{"compound": "tetragonal NbMnRa₂O₆", "space_group": "#139", "method": "r2SCAN+U shifted to the HSE06 gap", "onset of direct absorption at 1 per μm [eV]": 2.98, "calculated onset above band gap [eV]": 0.31, "onset of direct absorption at 10 per μm [eV]": 4.16, "direct absorption at 589 nm [per μm]": 0.00, "efficiency of an ideal solar cell 0.5 μm thick by direct absorption [%]": 4.3}